Crystal, Space group, System, Functional, Remark, Result, lab value
α-AuSe, -, "point defect P_Se (site 1 of 2), site fraction 1/12", DFT-r2SCAN, -, density of states within about 0.4 eV of the Fermi energy 0.197 states/eV per atom, -
monoclinic ordered AlSb0.25P0.25As0.5, Pm, "point defect V_Al[0] (next to 3 As and 1 Sb), 32-atom simulation cell, with respect to the elemental phases", DFT-PBEsol, -, defect formation enthalpy ΔHf 2.80 eV, -
InAl2AsSb2, Cm, "(010) surface, 6.6 Å film", DFT-r2SCAN, -, calculated band gap Eg 0.44 eV, -
AlN, F-43m, -, revPBE, -, polycrystalline longitudinal elastic wave velocity vl 10.48 km s⁻¹; transverse elastic wave velocity in the polycrystal 6.110 km s⁻¹; Debye temperature from elastic wave velocities 910.3 K, "AlN (P63mc): longitudinal speed of sound 10400 m/s (single crystal, thickness extensional mode); AlN (hexagonal, P63mc): Debye temperature 950 K (from elastic constants, from polycrystalline elastic constants); AlN (wurtzite, P63mc): transverse speed of sound 6333 m/s"
rhombohedral AlBN2 (11-20), R3m, 7.1 Å thick layer, PET-MAD-S 1.6+D3(BJ) (machine-learned potential), -, γ_surf 1.61 J/m2, -
hcp La (0001), -, 6.0 Å thick layer, DFT-PBEsol, -, density of states within about 0.2 eV of the Fermi energy 1.576 states/eV per atom, -
Ni2Cu3, C2/m, -, PET-OMat-S (machine-learned potential), -, incompressibility 170 GPa, -
trigonal LiIO3, P3, "point defect F_i[0], calculated in a cell of 30 atoms", TPSS, -, net spin magnetisation per cell 0.998 Bohr magnetons; largest atomic spin magnetic moment 0.119 Bohr magnetons, -
monoclinic ZrSnS4, P2/m, "two-dimensional crystal, 3-layer stack", r²SCAN+D3(BJ), -, energy of cleavage 0.32 J/m2, -
monoclinic PdNiSi2 (001), P2_1/m, 5.9 Å thick layer, DFT-r2SCAN, -, density of states within about 0.2 eV of the Fermi energy 0.502 states/eV per atom, -
Zr2NbSiN2, Cm, -, DFT-r2SCAN, -, density of states within about 0.4 eV of the Fermi energy 0.397 states/eV per atom, -
ScSbTe3, P2/m, -, MACE-MPA-0+D3(BJ) (machine-learned potential), -, heat of formation -0.65 eV/atom, -
trigonal WMoC, P3m1, "point defect V_Mo[0], calculated in a cell of 27 atoms", DFT-PBEsol, -, "avg. 1NN radial relaxation around the defect (+ outward, − inward) -0.057 Å; largest host-atom relaxation distance 0.057 Å", -
orthorhombic Sc2In2AlGaN6, Pmm2, "point defect Hg_In (site 2 of 2), site fraction 1/4", AM05, doubtful, calculated largest spacing between adjacent energy levels near the Fermi level 0.851 eV, -
orthorhombic W2TiVO8 (010), Cmmm, 3.4 Å thick layer, DFT-PBE, doubtful, calculated band gap Eg 0.00 eV, -
monoclinic ordered TiSnS2.5Se1.5, Pm, -, rev-vdW-DF2, -, calculated band gap Eg 0.00 eV, -
orthorhombic CaAg, Cmcm, "point defect Ga_Ag, site fraction 1/12", PBE+D3(BJ), doubtful: it includes the strain energy of another functional's geometry, substitution energy -0.22 eV, -
β-Si3N4 (0001), P6_3/m, 5.8 Å thick layer, vdW-DF-C09, -, IP 6.19 eV, -
NbWSe4, P-3m1, "Mo substituting for W, 1 in 6", GFN1-xTB (tight binding), -, density of states within about 0.4 eV of the Fermi energy 0.542 states/eV per atom, -
trigonal Mg3ICl5, P31m, "two-dimensional crystal, 2-layer stack", DFT (LDA), -, energy of cleavage 0.08 J/m2, -
tetragonal GeS2, I-42d, "point defect S_Ge[0], calculated in a cell of 24 atoms", HSE06@PBE, -, calculated largest spacing between adjacent energy levels near the Fermi level 1.626 eV; calculated gap between the highest occupied and lowest unoccupied levels 1.626 eV, undoped GeS2 (phase not stated): band gap 3.4 eV
CuAu-ordered In0.5Ga0.5P, -, -, DFT-PBE, -, volume per atom 23.5 Å^3/atom, -
Al3AsSb2, Cm, "neutral Sb vacancy, 30-atom cell, from the pure elements", DFT-r2SCAN, doubtful: it includes the strain energy of another functional's geometry, defect formation enthalpy ΔHf 3.84 eV, -
monoclinic In4GaAlSb6, Pm, "point defect V_Sb[0] (next to 1 Al, 1 Ga and 2 In), 24-atom simulation cell, with respect to the elemental phases", DFT-PBE, -, defect formation enthalpy ΔHf 2.28 eV, -